1. Ag13Ga7In7O28Tl [P3]: HSEsol net magnetic moment μ 0.00 μ_B/atom
2. MgZrTa2O8 [C2/c]: DFT (r2SCAN) calculated band gap E_g 4.69 eV
3. NiO16Ti7 [P21/m]: DFT (r2SCAN) net magnetic moment μ 0.00 μ_B/atom
4. Ga3BN4 [Cm], (11-1) surface: DFT (r2SCAN) E_surf 1.39 J/m^2